compound, symmetry, system, functional, E_surf [J/m²], expt.
Zr2CoNiGeSb, P21/m, (100) surface, r2SCAN, 1.68, -
(011)-oriented antipolar orthorhombic zirconia surface, -, -, r2SCAN, 1.39, "ZrO2 (amorphous): mean surface energy 0.7 J/m² (surface enthalpy, derived from calorimetric data)"